r2SCAN+rVV10//rev-vdW-DF2 run on the reaction Ir(CH2CHCH2)(CH2CHCH)* → Ir(CH2CHCH2)* + CH2CHCH* on Ir(100) (remark: this method puts whole depositions too far uphill) finished: surface reaction energy ΔE, each adsorbate in its own cell = -0.32 eV